Simulation summary

Q: What does r²SCAN give for a Zn atom (bonded to 4 O; 3.33 Å from the defect) at an O vacancy (charge 0; the missing O was bonded to 1 In, 1 Ga and 1 Zn; nearest metals Zn at 2.2 Å, In at 2.2 Å, Ga at 2.6 Å, Zn at 3.2 Å and Zn at 3.3 Å) in low-density a-InGaZnO₄ model with ρ = 5.53 g·cm⁻³ (remark: such values missed their lab check; a learned potential made the glass; it may ionize in a larger cell)?
A: The ⁶⁷Zn NQCC (C_Q) is 8.0 MHz and the electric field gradient asymmetry parameter is 0.74.

Q: What does LAK on r²SCAN geometries give for a Zn atom (with a share of the trapped electrons; neighbours O at 1.88, 2.03 and 2.26 Å; nearest metal Zn at 2.45 Å; 1.56 Å from the defect) at an O vacancy (charge 0; the missing O was bonded to 1 In and 3 Zn; nearest metals Zn at 1.5 Å, Zn at 1.6 Å, In at 2.0 Å, Zn at 3.1 Å and Ga at 3.6 Å) in non-crystalline In–Ga–Zn oxide with [In]:[Ga]:[Zn] = 2:1:2 (remark: such values missed their lab check; a learned potential made the glass; the sign means little, as η is near 1)?
A: The ⁶⁷Zn NQCC (C_Q) is -28.9 MHz and the electric field gradient asymmetry parameter is 0.90.

Q: What does HSE06 on r²SCAN geometries give for a Zn atom (bonded to 4 O at 1.95 to 2.07 Å) in non-crystalline In–Ga–Zn oxide with [In]:[Ga]:[Zn] = 3:1:2 (quenched structure 7, no defects) (remark: such values missed their lab check; a learned potential made the glass)?
A: The ⁶⁷Zn NQCC (C_Q) is -15.0 MHz.

Q: What does HSE06 on r²SCAN geometries give for a Zn atom (bonded to 3 O and 1 H; to 4 O without the defect; 1.69 Å from the defect) at an O vacancy holding one H (charge -1; as H on metal; the missing O was bonded to 2 Ga and 1 Zn; nearest metals Ga at 1.3 Å, Ga at 2.0 Å, Zn at 2.1 Å, Ga at 3.1 Å and Ga at 3.3 Å) in gallium zinc oxide (amorphous, 2 Ga per 1 Zn) (remark: such values missed their lab check; a learned potential made the glass; metals trap two of the electrons, and in HSE06 such forms are almost never as stable as charge +1; the sign means little, as η is near 1)?
A: The ⁶⁷Zn NQCC (C_Q) is -27.8 MHz.

Task: estimate the HSE06 on r²SCAN geometries result for a Zn atom (bonded to 5 O; 3.82 Å from the defect) at an O vacancy (charge +2; the missing O was bonded to 3 In and 1 Ga; nearest metals In at 2.1 Å, In at 2.5 Å, In at 2.5 Å, Ga at 2.8 Å and Ga at 3.7 Å) in amorphous In-Ga-Zn oxide (In:Ga:Zn = 3:2:1) (remark: such values missed their lab check; a learned potential made the glass).
Answer: ⁶⁷Zn NQCC (C_Q) -20.2 MHz

Task: estimate the HSE06 on r²SCAN geometries result for a Zn atom (bonded to 4 O; 3.53 Å from the defect) at an O vacancy (charge 0; the missing O was bonded to 2 In and 1 Zn; nearest metals Zn at 1.7 Å, In at 1.7 Å, In at 2.1 Å, In at 3.2 Å and In at 3.4 Å) in indium zinc oxide (amorphous, 1 In per 1 Zn) (remark: such values missed their lab check; a learned potential made the glass).
Answer: ⁶⁷Zn NQCC (C_Q) -29.7 MHz

Task: estimate the r²SCAN result for a Zn atom (bonded to 4 O; 3.79 Å from the defect) at an O vacancy (charge 0; the missing O was bonded to 4 Zn; nearest metals Zn at 1.6 Å, Zn at 1.7 Å, Zn at 1.8 Å, Zn at 1.9 Å and Zn at 2.7 Å) in non-crystalline In–Ga–Zn oxide with [In]:[Ga]:[Zn] = 1:3:6 (remark: such values missed their lab check; a learned potential made the glass).
Answer: ⁶⁷Zn NQCC (C_Q) -17.4 MHz and electric field gradient asymmetry parameter 0.37

Task: estimate the r²SCAN result for a Zn atom (bonded to 4 O at 1.94 to 2.07 Å) in non-crystalline In–Ga–Zn oxide with [In]:[Ga]:[Zn] = 2:2:1 (quenched structure 4, no defects) (remark: such values missed their lab check; a learned potential made the glass).
Answer: ⁶⁷Zn NQCC (C_Q) 14.6 MHz and electric field gradient asymmetry parameter 0.45

Task: estimate the LAK on r²SCAN geometries result for a Zn atom (bonded to 4 O at 1.91 to 2.12 Å) in non-crystalline In–Ga–Zn oxide with [In]:[Ga]:[Zn] = 3:1:1 (quenched structure 4, no defects) (remark: such values missed their lab check; a learned potential made the glass).
Answer: ⁶⁷Zn NQCC (C_Q) 25.4 MHz

Task: estimate the r²SCAN result for a Zn atom (neighbours O at 1.86, 1.93 and 1.96 Å; nearest metal Zn at 2.85 Å; 3.99 Å from the defect) at interstitial H (charge +1; as a hydroxyl; nearest metals Zn at 2.3 Å, Zn at 2.4 Å, Zn at 2.4 Å, Zn at 2.5 Å and Zn at 2.9 Å) in indium zinc oxide (amorphous, 1 In per 5 Zn) (remark: such values missed their lab check; a learned potential made the glass; includes a lasting rearrangement of the glass).
Answer: ⁶⁷Zn NQCC (C_Q) 50.1 MHz and electric field gradient asymmetry parameter 0.40

Q: What does HSE06 on r²SCAN geometries give for a Zn atom (bonded to 4 O; 3.52 Å from the defect) at an O vacancy holding one H (charge +1; as H on metal; the missing O was bonded to 2 In and 2 Zn; nearest metals Zn at 2.0 Å, Zn at 2.1 Å, In at 2.1 Å, In at 2.4 Å and Zn at 3.4 Å) in amorphous In-Zn oxide (In:Zn = 1:2) (remark: such values missed their lab check; a learned potential made the glass)?
A: The ⁶⁷Zn NQCC (C_Q) is -17.2 MHz.

Task: estimate the HSE06 on r²SCAN geometries result for a Zn atom (neighbours O at 1.84, 1.88 and 1.97 Å; nearest metal In at 3.20 Å; 3.71 Å from the defect) at interstitial H (charge +1; as a hydroxyl; nearest metals In at 2.4 Å, In at 2.5 Å, In at 2.6 Å, In at 2.8 Å and In at 3.3 Å) in indium zinc oxide (amorphous, 5 In per 1 Zn) (remark: such values missed their lab check; a learned potential made the glass).
Answer: ⁶⁷Zn NQCC (C_Q) 55.8 MHz and electric field gradient asymmetry parameter 0.42

Q: What does HSE06 on r²SCAN geometries give for a Zn atom (with a share of the trapped electrons; neighbours O at 1.95, 1.97 and 2.10 Å; nearest metal Zn at 2.37 Å; 2.16 Å from the defect) at interstitial H (charge -1; as a hydroxyl; nearest metals Zn at 2.0 Å, Zn at 2.2 Å, Zn at 2.6 Å, In at 2.6 Å and Zn at 2.7 Å) in indium zinc oxide (amorphous, 1 In per 3 Zn) (remark: such values missed their lab check; a learned potential made the glass; it may ionize in a larger cell; metals trap two of the electrons, and in HSE06 such forms are almost never as stable as charge +1; the sign means little, as η is near 1)?
A: The ⁶⁷Zn NQCC (C_Q) is -15.7 MHz and the electric field gradient asymmetry parameter is 0.94.

Q: What does HSE06 on r²SCAN geometries give for a Zn atom (bonded to 4 O at 1.89 to 2.02 Å) in non-crystalline In–Ga–Zn oxide with [In]:[Ga]:[Zn] = 1:3:2 (quenched structure 7, no defects) (remark: such values missed their lab check; a learned potential made the glass)?
A: The ⁶⁷Zn NQCC (C_Q) is -21.9 MHz.

Task: estimate the LAK on r²SCAN geometries result for a Zn atom (bonded to 5 O at 2.02 to 2.22 Å) (the higher in coupling of 2 such) in non-crystalline In–Ga–Zn oxide with [In]:[Ga]:[Zn] = 4:1:1 (quenched structure 4, no defects) (remark: such values missed their lab check; a learned potential made the glass).
Answer: ⁶⁷Zn NQCC (C_Q) 16.1 MHz

Q: What does r²SCAN give for a Zn atom (bonded to 4 O; 3.81 Å from the defect) at an O vacancy (charge 0; the missing O was bonded to 2 In and 2 Zn; nearest metals Zn at 2.1 Å, In at 2.3 Å, Zn at 2.3 Å, In at 2.5 Å and Zn at 2.9 Å) in non-crystalline In–Ga–Zn oxide with [In]:[Ga]:[Zn] = 5:1:6 (remark: such values missed their lab check; a learned potential made the glass; it may ionize in a larger cell)?
A: The ⁶⁷Zn NQCC (C_Q) is -11.1 MHz and the electric field gradient asymmetry parameter is 0.65.

Task: estimate the HSE06 on r²SCAN geometries result for a Zn atom (bonded to 4 O; 3.95 Å from the defect) at an O vacancy (charge 0; the missing O was bonded to 4 Zn; nearest metals Zn at 1.5 Å, Zn at 1.7 Å, Zn at 2.0 Å, Zn at 2.1 Å and Zn at 2.8 Å) in gallium zinc oxide (amorphous, 1 Ga per 5 Zn) (remark: such values missed their lab check; a learned potential made the glass).
Answer: ⁶⁷Zn NQCC (C_Q) -15.5 MHz

Task: estimate the r²SCAN result for a Zn atom (bonded to 5 O; 2.35 Å from the defect) at interstitial H (charge +1; as a hydroxyl; nearest metals Zn at 2.3 Å, Zn at 2.4 Å, Zn at 2.4 Å, In at 2.5 Å and Zn at 2.6 Å) in non-crystalline In–Ga–Zn oxide with [In]:[Ga]:[Zn] = 1:1:4 (remark: such values missed their lab check; a learned potential made the glass; includes a lasting rearrangement of the glass; the sign means little, as η is near 1).
Answer: ⁶⁷Zn NQCC (C_Q) 12.3 MHz and electric field gradient asymmetry parameter 0.98

Q: What does r²SCAN give for a Zn atom (bonded to 4 O; 2.75 Å from the defect) at interstitial H (charge +1; as a hydroxyl; nearest metals In at 2.5 Å, Zn at 2.5 Å, In at 2.7 Å, In at 2.7 Å and Zn at 2.7 Å) in non-crystalline In–Ga–Zn oxide with [In]:[Ga]:[Zn] = 1:1:2 (remark: such values missed their lab check; a learned potential made the glass)?
A: The ⁶⁷Zn NQCC (C_Q) is -22.3 MHz and the electric field gradient asymmetry parameter is 0.85.

Task: estimate the HSE06 on r²SCAN geometries result for a Zn atom (bonded to 4 O; 3.69 Å from the defect) at an O vacancy (charge 0; the missing O was bonded to 2 Ga and 1 Zn; nearest metals Ga at 1.4 Å, Zn at 1.8 Å, Ga at 2.1 Å, Ga at 3.3 Å and Zn at 3.3 Å) in amorphous Ga-Zn oxide (Ga:Zn = 1:1) (remark: such values missed their lab check; a learned potential made the glass).
Answer: ⁶⁷Zn NQCC (C_Q) 23.9 MHz

Q: What does HSE06 on r²SCAN geometries give for a Zn atom (bonded to 4 O; 3.58 Å from the defect) at an O vacancy (charge +2; the missing O was bonded to 1 In and 2 Ga; nearest metals Ga at 2.3 Å, In at 2.5 Å, Ga at 2.6 Å, In at 3.1 Å and In at 3.6 Å) in non-crystalline In–Ga–Zn oxide with [In]:[Ga]:[Zn] = 2:1:1 (remark: such values missed their lab check; a learned potential made the glass)?
A: The ⁶⁷Zn NQCC (C_Q) is 33.3 MHz.

Task: estimate the LAK on r²SCAN geometries result for a Zn atom (bonded to 6 O; 2.58 Å from the defect) at interstitial H (charge +1; as a hydroxyl; nearest metals In at 2.6 Å, Zn at 2.6 Å, In at 2.6 Å, In at 2.6 Å and In at 2.7 Å) in non-crystalline In–Ga–Zn oxide with [In]:[Ga]:[Zn] = 5:1:3 (remark: such values missed their lab check; a learned potential made the glass).
Answer: ⁶⁷Zn NQCC (C_Q) 10.3 MHz

Q: What does r²SCAN give for a Zn atom (neighbours O at 1.90, 1.97, 2.00 and 2.06 Å; nearest metal Zn at 3.18 Å; 2.22 Å from the defect) at interstitial H (charge +1; as a hydroxyl; nearest metals Zn at 2.2 Å, Zn at 2.6 Å, In at 2.6 Å, In at 2.7 Å and In at 2.8 Å) in non-crystalline In–Ga–Zn oxide with [In]:[Ga]:[Zn] = 4:2:3 (remark: such values missed their lab check; a learned potential made the glass)?
A: The ⁶⁷Zn NQCC (C_Q) is 18.6 MHz and the electric field gradient asymmetry parameter is 0.54.

Task: estimate the r²SCAN with semicore states result for a Zn atom (bonded to 5 O at 1.95 to 2.21 Å) in non-crystalline In–Ga–Zn oxide with [In]:[Ga]:[Zn] = 1:2:1 (quenched structure 2, no defects) (remark: such values missed their lab check; a learned potential made the glass).
Answer: ⁶⁷Zn NQCC (C_Q) -22.7 MHz